Formula	Space group	Case	Theory	Remark	Result
Fe2Co2PtNi7	Pmm2, no. 25	+4.5% biaxial strain in the (001) plane, other dimensions held	PBE	-	avg. NN distance r_NN 2.551 Å; shortest Co–neighbor distance in the first coordination shell 2.526 Å; maximum distance from Co to its first-shell neighbors 2.659 Å
Hf3ZrS6Se2	Cm, no. 8	+2.4% biaxial strain in the (100) plane, other dimensions held	PBE+D3(BJ)	-	avg. NN distance r_NN 2.578 Å; shortest Hf–neighbor distance in the first coordination shell 2.552 Å; maximum distance from Hf to its first-shell neighbors 2.677 Å
La3Sc	Imm2	+2.4% uniaxial strain along [010], other dimensions held	r2SCAN	-	avg. NN distance r_NN 3.520 Å; shortest Sc–neighbor distance in the first coordination shell 3.499 Å; maximum distance from Sc to its first-shell neighbors 3.891 Å
ZrPtS4	C2/m	+1.5% biaxial strain in the (100) plane, other dimensions held	PBE+D3(BJ)	-	avg. NN distance r_NN 2.455 Å; shortest S–neighbor distance in the first coordination shell 2.432 Å; maximum distance from S to its first-shell neighbors 2.576 Å
CSi3	P3m1, no. 156	+2.4% uniaxial strain along [0001], other dimensions held	PBEsol	-	avg. NN distance r_NN 2.038 Å; shortest Si–neighbor distance in the first coordination shell 1.934 Å; maximum distance from Si to its first-shell neighbors 2.394 Å
SrSnO3	Pm-3m, no. 221	on the lattice of SrTiO3	PBE	-	avg. NN distance r_NN 2.134 Å; average Sn-site bond length (6 nearest neighbors) 1.971 Å
bcc Fe	Im-3m	+3% biaxial strain in the (001) plane, other dimensions held	PBE	-	avg. NN distance r_NN 2.499 Å; shortest Fe–neighbor distance in the first coordination shell 2.499 Å; maximum distance from Fe to its first-shell neighbors 2.499 Å
Al4PAs2Sb	P3m1, no. 156	on the lattice of Ga4PAs2Sb	PBEsol	-	avg. NN distance r_NN 2.446 Å; average Al-site bond length (4 nearest neighbors) 2.480 Å
ordered InAs0.8Sb0.2	I-4m2, no. 119	+1.5% shear strain between [100] and [001]	PBEsol	-	avg. NN distance r_NN 2.657 Å; shortest Sb–neighbor distance in the first coordination shell 2.770 Å; maximum distance from Sb to its first-shell neighbors 2.784 Å
GeTe	-	sheet	PBE	-	avg. NN distance r_NN 2.732 Å; separation of the outermost nuclei along the surface normal 3.038 Å; unit-cell parameter a 4.230 Å; lattice parameter b 4.370 Å; average Te-site bond length (3 nearest neighbors) 2.825 Å
ordered CdTe0.75Se0.25	P-43m, no. 215	+5.4% shear strain between [001] and [110]	PBEsol	-	avg. NN distance r_NN 2.715 Å; shortest Cd–neighbor distance in the first coordination shell 2.667 Å; maximum distance from Cd to its first-shell neighbors 2.820 Å
BaTiO3	Amm2	+2.4% biaxial strain in the (100) plane, other dimensions held	PBE	-	avg. NN distance r_NN 2.058 Å; shortest Ti–neighbor distance in the first coordination shell 1.829 Å; maximum distance from Ti to its first-shell neighbors 2.013 Å
TaS2	-	two-dimensional (2D) nanosheet	PBEsol	-	avg. NN distance r_NN 2.460 Å; separation of the outermost nuclei along the surface normal 3.069 Å; unit-cell parameter a 3.331 Å; average Ta-site bond length (6 nearest neighbors) 2.460 Å
ReSSe	-	two-dimensional (2D) nanosheet, on the lattice of WSSe	PBEsol	-	avg. NN distance r_NN 2.429 Å; separation of the outermost nuclei along the surface normal 3.248 Å; average Re-site bond length (6 nearest neighbors) 2.466 Å
Ca2BiNbO6	Amm2, no. 38	on the lattice of Sr2BiNbO6	r2SCAN	-	avg. NN distance r_NN 2.023 Å; average Ca-site bond length (5 nearest neighbors) 2.447 Å
ordered Sn0.75Ge0.25O2	Cm, no. 8	on the lattice of Ti3GeO8	PBEsol	-	avg. NN distance r_NN 1.881 Å; average Sn-site bond length (6 nearest neighbors) 1.974 Å
2H-MoTe2	-	+3.6% uniaxial strain along [1-100], other dimensions held	rVV10	-	avg. NN distance r_NN 2.772 Å; shortest Mo–neighbor distance in the first coordination shell 2.772 Å; maximum distance from Mo to its first-shell neighbors 2.796 Å
LiZn	P4/mmm	-	PBEsol	doubtful	avg. NN distance r_NN 2.642 Å
Ge5C3	Cm, no. 8	+3% biaxial strain in the (001) plane, other dimensions held	PBEsol	-	avg. NN distance r_NN 1.934 Å; shortest Ge–neighbor distance in the first coordination shell 2.001 Å; maximum distance from Ge to its first-shell neighbors 2.434 Å
GeSe	-	two-dimensional (2D) nanosheet, -0.8% uniaxial strain in its plane, at right angles to a shortest lattice vector	PBE	-	avg. NN distance r_NN 2.555 Å; separation of the outermost nuclei along the surface normal 1.448 Å; shortest Se–neighbor distance in the first coordination shell 2.555 Å; maximum distance from Se to its first-shell neighbors 2.563 Å; in-plane lateral strain 0.178 %
HfSn2S3Se3	-	two-dimensional (2D) nanosheet	r2SCAN	-	avg. NN distance r_NN 2.587 Å; separation of the outermost nuclei along the surface normal 2.999 Å; unit-cell parameter a 6.502 Å; average Hf-site bond length (3 nearest neighbors) 2.510 Å
HfSSe	P3m1, no. 156	+1% biaxial strain in the (0001) plane, other dimensions held	PBE+D3(BJ)	-	avg. NN distance r_NN 2.587 Å; shortest Hf–neighbor distance in the first coordination shell 2.542 Å; maximum distance from Hf to its first-shell neighbors 2.677 Å
Cd2Pb2S3Se	P3m1	on the lattice of Cd2Hg2S3Se	PBEsol	-	avg. NN distance r_NN 2.560 Å; average Pb-site bond length (4 nearest neighbors) 2.735 Å
calcite-type ScBO3	R-3c, no. 167	+1.2% shear strain between [0001] and [1-100]	PBEsol	-	avg. NN distance r_NN 1.530 Å; shortest O–neighbor distance in the first coordination shell 1.384 Å; maximum distance from O to its first-shell neighbors 1.384 Å